Calculated properties

Q: What does r2SCAN give for the beryllium–vacancy complex (BeAl–VAs) in zinc blende AlAs in F-43m (defect charge of 0) (remark: the vacancy's electrons may be shared out unevenly)?
A: The q_Bader(As) averaged over 3 atoms 2.8 Å from the defect center is -2.05 e, the q_Bader(Al) averaged over 3 atoms 3.1 Å from the defect center is 1.47 e, the q_Bader(As) averaged over 6 atoms 4.2 Å from the defect center is -1.96 e and the q_Bader(Al) averaged over 3 atoms 4.8 Å from the defect center is 1.99 e.

Q: What does r2SCAN on r2SCAN+rVV10 geometries give for an As atom (bonded to 3 H, and to Hf of the surface) of intact adsorbed AsH3 on fluorinated monoclinic HfO2(-111), with 18.3 F per nm² (coverage 0.76 per nm²) (remark: the surface is metastable, as it has a lower form; a bond of the surface opens)?
A: The initial-state Bader charge of As (no core hole) is 0.70 e, the Bader charge of As with the core hole (hole charge included) is 0.53 e and the core-hole-induced increase in the adsorbate's Bader electron count (overestimates CT) is 0.17.

Q: What does r2SCAN give for the arsenic–magnesium complex (AsSi–MgSi) in 4H-SiC (4H polytype, charge -1, on the Si site with 4 C at 1.88 to 1.89 Å, atom: As with 4 C at 1.85 to 1.94 Å, part of the defect)?
A: The ground-state partial charge on arsenic from Bader analysis is 1.36 e.

Q: What does r2SCAN give for B on Ga's site next to Cu on Ga's site in zinc-blende GaAs in F-43m (charge 0, atom: As with 1 B at 2.13 Å, 1 Cu at 2.40 Å and 2 Ga at 2.48 to 2.52 Å, 2.1 Å from the defect) (remark: the ground state's spin is unsure)?
A: The ground-state partial charge on arsenic from Bader analysis is -0.44 e and the Bader charge difference Δq of As (defective minus pristine crystal) is 0.23 e.

Q: What does r2SCAN give for Si on Ga's site next to Zn on Ga's site in CuAu-I ordered InGaAs2 in P-4m2 (In and Ga in alternate (001) planes (the real alloy is mostly random), charge 0)?
A: The Bader partial charge q on one arsenic atom lying 1.3 Å from the defect center is -0.79 e, the As Bader charge averaged over 2 atoms of the type with the lower signed value among 2 types 3.2 Å from the defect center is -0.78 e, the average Bader charge of 2 As atoms 3.2 Å from the defect center (higher-valued of 2 types at that distance) is -0.70 e, the q_Bader(In) averaged over 4 atoms 3.6 Å from the defect center is 0.70 e, the Bader charge on a single As atom at 4.3 Å from the defect centre, the lower of 2 distinct values there is -0.78 e and the Bader charge of one As atom 4.3 Å from the defect center (higher value of the 2 types at that distance) is -0.70 e.

Q: What does r2SCAN give for the arsenic–beryllium complex (AsN–BeGa) in wurtzite GaN (charge +1, atom: As with 1 Be at 2.21 Å, 1 N at 2.22 Å and 3 Ga at 2.30 to 2.50 Å, part of the defect)?
A: The ground-state partial charge on arsenic from Bader analysis is -0.48 e.